Simulation summary

self-trapped holes (a peroxide at charge +2) in amorphous In-Ga-Zn oxide (In:Ga:Zn = 2:3:1), mean over sites at the top of the valence band by HISS (remark: a learned potential made the glass; not checked against measurements, and a related check on crystals missed) → (2+/0) defect level above the top of the valence band 1.47 eV
the reaction SiCl3N(C(CH3)(NCH(CH3)2))(CH(CH3)2)* → SiCl2N(C(CH3)(NCH(CH3)2))(CH(CH3)2)* + Cl* on Ni/Si-terminated NiSi(010) (axes b < a < c) by r²SCAN+rVV10//rev-vdW-DF2 (remark: the same calculation in rev-vdW-DF2 missed its lab check) → ETS relative to the gas-phase reactant -1.02 eV
Ge(110):H (1 ML H on the top Ge atoms) after adsorption of 8.8 O per nm², reaction H2O(g) → O(surface) + H2(g), lateral cell area of 1.36 nm² by RPBE//r²SCAN+rVV10 (remark: r2SCAN+rVV10 missed its lab check on metals) → ΔEr averaged over coverage from 0 to this value -0.04 eV
CH3CH2I adsorbed on Ru(0001) precovered with 5.9 Cl per nm², 1.02 nm² cell by optB88-vdW//rev-vdW-DF2 (remark: the same calculation in rev-vdW-DF2 missed its lab check on clean surfaces) → surface binding energy of the adsorbate, Eb (negative if bound) -1.24 eV, E_ads − E_ads(clean surface), positive if weaker 0.16 eV
bare monoclinic HfO2(-111), surface Hf atom (bonded to 6 O, and to Cl of the adsorbate; 0.9 Å below the adsorbate-free surface's top heavy atom; one of 3 alike) beside intact adsorbed Si2Cl6, coverage 0.76 per nm² by r²SCAN ΔSCF on r²SCAN+rVV10 geometries (remark: its lab check passed, but had no case like this; at best metastable, as a reacted form is lower; less sure for a transition metal in a compound) → Hf 4f7/2 CLS relative to the substrate component 0.20 eV, Hf 4f7/2 core-level shift excluding final-state screening, relative to the same line of the substrate 0.19 eV, final-state term of ΔEB(Hf 4f7/2) relative to the substrate peak 0.01 eV
alpha-cristobalite SiO2 (101) surface carrying 4.9 × 10¹⁴ single silanols/cm², band of the symmetric Ga-C stretch of CH3 bonded to Ga (one mode per cell) at the reacting site after the step Hf-O-H* + GaMe3 → Hf-O-GaMe2* + CH4 (earlier: HfCl4 binds at O-H and loses Cl as HCl, then H2O replaces the grafted group's Cl with OH, releasing HCl (three times)), lateral cell size 1.6 nm² by r²SCAN+rVV10 (remark: not checked against measurements; the product may have lower forms) → IR intensity per cell with the field normal to the surface 2.0 km/mol
Mo2C in Pbcn, Pd on Mo's site by r²SCAN (remark: not checked against measurements) → solution energy of Pd relative to bulk Pd and bulk Mo 1.50 eV
Mo2N in I41/amd, Cd migration by the interstitial mechanism by r²SCAN → Bader charge on Cd at the saddle point 0.08 e, magnetic moment of Cd at the transition state 0 μ_B, relaxation volume at the saddle point 26.4 Å3, nearest cadmium-molybdenum distance at the transition state 2.38 Å, nearest cadmium-nitrogen distance at the transition state 2.46 Å
RhAl in Pm-3m, Br diffusing interstitially, in 1 bar HBr + 1 bar H2, dilute limit assumed, compound phases excluded by RPBE + harmonic transition-state theory on rescaled r²SCAN geometries and vibrations (remark: not checked against measurements; the small cell strains the interstitial, raising its energy; the small cell strains the saddle, raising its energy) → log10 permeability in atoms/(m·s) at 100 °C -117.5, log10 permeability in atoms/(m·s) at 400 °C -57.6, log10 permeability in atoms/(m·s) at 800 °C -29.7
O* on Pt(111), most favorable site of the most weakly adsorbed atom at a surface coverage of 14.8 O atoms per nm² (7 per supercell), the rest left on the surface by rev-vdW-DF2 (remark: metastable, as a structure with a displaced host atom lies over 1 eV lower) → O vibrational frequency (lowest of three modes, frozen lattice) 372 cm^-1, middle of the three vibrational frequencies of O (host atoms fixed) 374 cm^-1, frozen-host frequency of the hardest of the three vibrational modes of the oxygen atom 437 cm^-1
F elimination from adsorbed SiCl3F to adsorbed SiCl3 on Si-terminated ZrSi2(021) (lattice axes c < a < b) by r²SCAN+rVV10//rev-vdW-DF2 (remark: the same calculation in rev-vdW-DF2 missed its lab check; a lower path, on which other bonds change too, may exist; DFT didn't follow the whole path) → activation barrier relative to the adsorbed reactant 0.80 eV, ETS relative to the gas-phase reactant 0.43 eV
interstitial Fe in amorphous Al2O3, q = +2, EF = Eg/2 above the VBM, average of the lowest-energy sites of all cells by HSE06 on r²SCAN geometries (remark: not checked against measurements; a learned potential made the glass; the glass settled further in some cells) → solution energy relative to a free Fe atom -3.70 eV
cleavage by aqueous HCl of the Ti–N bond in a Ti(OH)3-NH2 cluster modeling the oxidized surface of titanium nitride, 1 M pre-complexed etchant, +3 explicit H2O, new metal-ligand bond forms first by r²SCAN-D4/SMD//B3LYP-D4 (remark: this method missed its lab check; includes the metal's uptake of water; the metal may hold too few waters) → first transition-state free energy referenced to the reactants at infinite separation (titanium–chlorine bond formation, 25 °C) -33.2 kJ/mol, G_rel of the intermediate after coordination of a new non-water ligand to the metal and before bond cleavage (25 °C, reference: separated reactants) -39.4 kJ/mol, ΔG_TS2 relative to the free reactants (Ti-N breaking, T = 25 °C) -7.9 kJ/mol
an N dangling bond (backed by two Si and one Ga) with S in place of the N near the interface of Si3N4 on the polar faces of GaN, 1.3 Å into the amorphous Si3N4 from interface 1, the Ga face, (0001), of GaN against Si3N4 by HISS (remark: one site in one model; shallow levels aren't counted) → charge state with the lowest formation energy at every Fermi level in the GaN gap 0.00 e
β-Ga2O3, Mg-vacancy pair (Mg_Ga–V_Ga), on the 4-fold O-coordinated Ga site (mean Ga–O 1.84 Å) and the 6-fold O-coordinated Ga site (mean Ga–O 2.00 Å), magnetic moment 1 μB in the +1 charge state and 2 μB in the 0 state, metastable configuration for charges +1 and 0 by DD-r²SCAN (remark: the same atoms are lower as another defect; may be a broken-symmetry spin state; one charge is never the lowest (negative U); the pair isn't bound at some charges) → (+/0) defect level above the top of the valence band 1.90 eV, (+/0) defect level below the bottom of the conduction band 3.64 eV
transgranular (lattice) diffusion of Cl in fcc Rh by PBEsol (remark: the same calculation in r2SCAN missed its lab check) → Qd, including any defect formation 3.18 eV